Computed values

formula	space group	system	functional	remark	result
RbLiWO4	I-4	-	PET-OMAD-S (machine-learned potential)	-	softest optical mode frequency at q = 0 (negative if unstable) 64.15 1/cm
BaMg2Cu2	No. 139	-	PET-MAD-S 1.6 (machine-learned potential)	-	softest optical mode frequency at q = 0 (negative if unstable) 90.74 1/cm
β-GaS	No. 194	-	sX-LDA	-	softest optical mode frequency at q = 0 (negative if unstable) 27.30 1/cm
NiPt	No. 166	+2.25% (10-10) biaxial strain, out-of-plane dimension fixed	CHGNet 0.3.0 (machine-learned potential)	-	softest optical mode frequency at q = 0 (negative if unstable) 33.42 1/cm
B3N2As	P3m1	on the lattice of B3N2P	r2SCAN	-	softest optical mode frequency at q = 0 (negative if unstable) 193.2 1/cm
Si6GeC5	No. 157	sheared by +3% between the [1-100] and [0001] axes	MACE-MPA-0 (machine-learned potential)	-	softest optical mode frequency at q = 0 (negative if unstable) 163.1 1/cm
VFe3	No. 221	+1% [111] uniaxial strain, lateral dimensions fixed	CHGNet 0.3.0 (machine-learned potential)	-	softest optical mode frequency at q = 0 (negative if unstable) 144.8 1/cm
TiRh5	No. 65	+2% [001] uniaxial strain, lateral dimensions fixed	PET-MAD-S 1.6 (machine-learned potential)	-	softest optical mode frequency at q = 0 (negative if unstable) 120.4 1/cm
HfSn2S6	P-31m	-	HSE06+D3(BJ)	-	softest optical mode frequency at q = 0 (negative if unstable) 32.71 1/cm
ordered In0.75Ga0.25Sb	No. 121	-	PBEsol	-	softest optical mode frequency at q = 0 (negative if unstable) 38.87 1/cm
BeZnGe2As4	No. 82	sheared by +4.5% between the [100] and [001] axes	r2SCAN	-	softest optical mode frequency at q = 0 (negative if unstable) 89.88 1/cm
Ru3Al	No. 225	with the lattice vectors of Fe3Al	MACE-MPA-0 (machine-learned potential)	-	softest optical mode frequency at q = 0 (negative if unstable) 229.9 1/cm
ordered Cd0.4Zn0.6S	No. 44	-	PBEsol	-	softest optical mode frequency at q = 0 (negative if unstable) 47.64 1/cm; κ_l,avg (300 K) 11.26 W/mK; average lattice thermal conductivity of the isotopically pure crystal at 300 K 11.81 W/mK
TiNbZn2	P4/mmm	-1% uniaxial strain along [100]	PET-MAD-S 1.6 (machine-learned potential)	-	softest optical mode frequency at q = 0 (negative if unstable) 162.1 1/cm
HfPdAl2	No. 123	-	HSE06	-	softest optical mode frequency at q = 0 (negative if unstable) 110.1 1/cm
VGaF6	No. 148	biaxially strained by +0.75% in the (0001) plane	r2SCAN	-	softest optical mode frequency at q = 0 (negative if unstable) 131.4 1/cm
MnPb	No. 198	-	HSE06	-	softest optical mode frequency at q = 0 (negative if unstable) 23.44 1/cm
SrCaO2	I41/amd	-	r2SCAN+D3(BJ)-ATM	-	softest optical mode frequency at q = 0 (negative if unstable) 142.6 1/cm; direction-averaged optical dielectric constant 3.530; polarization-averaged long-wavelength refractive index 1.879; n_e − n_o 0.001
KBaAgVSe4	I-4	-	PBEsol	-	softest optical mode frequency at q = 0 (negative if unstable) 26.77 1/cm
Sc2ZnGeN4	No. 82	+2.4% (110) biaxial strain, out-of-plane dimension fixed	PBEsol	-	softest optical mode frequency at q = 0 (negative if unstable) 163.8 1/cm; direction-averaged optical dielectric constant 6.730; polarization-averaged long-wavelength refractive index 2.594
Co7Cu	No. 225	-	r2SCAN	-	softest optical mode frequency at q = 0 (negative if unstable) 128.2 1/cm
Cd3Te2Cl2	No. 199	with the lattice vectors of Hg3Te2Cl2	r2SCAN	-	softest optical mode frequency at q = 0 (negative if unstable) 24.00 1/cm; direction-averaged optical dielectric constant 5.537; polarization-averaged long-wavelength refractive index 2.353; n_e − n_o 0.000
ZrMn2O6	No. 162	P = 7.5 GPa	HSE06	not the ground state	softest optical mode frequency at q = 0 (negative if unstable) 213.6 1/cm
CdYAl	P63/mmc	-	MACE-MPA-0 (machine-learned potential)	-	softest optical mode frequency at q = 0 (negative if unstable) -79.79 1/cm
MgHfZn	No. 129	-	MACE-MPA-0 (machine-learned potential)	doubtful: it relaxed to a cell whose proportions differ from the given one's by over 8%	softest optical mode frequency at q = 0 (negative if unstable) 76.61 1/cm
Al2Se2S	Cm	on the lattice of Ga2Se2S	r2SCAN+D3(BJ)	-	softest optical mode frequency at q = 0 (negative if unstable) 55.25 1/cm
NbRuIrCu	No. 47	-	SevenNet-l3i5 (machine-learned potential)	doubtful: it relaxed to a cell whose proportions differ from the given one's by over 8%	softest optical mode frequency at q = 0 (negative if unstable) 87.28 1/cm
ZnWO4	P2/c	+1% uniaxial strain along [010]	MACE-MPA-0+D3(BJ) (machine-learned potential)	-	softest optical mode frequency at q = 0 (negative if unstable) 99.23 1/cm
Hf2MoIn	P4/mmm	-	HSE06	-	softest optical mode frequency at q = 0 (negative if unstable) 86.13 1/cm
AlBAs2	No. 115	biaxially strained by +0.75% in the (001) plane	r2SCAN	-	softest optical mode frequency at q = 0 (negative if unstable) 85.87 1/cm
Nb6WAl	No. 65	-	PET-MAD-S 1.6 (machine-learned potential)	-	softest optical mode frequency at q = 0 (negative if unstable) 86.68 1/cm
RbCsZn2As2	P-3m1	-	r2SCAN	-	softest optical mode frequency at q = 0 (negative if unstable) 43.86 1/cm